Within GGA-PBEsol, MgCd3Zn2Se6 (#156) is found to have a lowest zone-center optical phonon frequency (negative if imaginary) of 22.42 cm-1.
Y2CoPtC (#123) was studied in GAM, where its calculated E_gap equals 0.00 eV.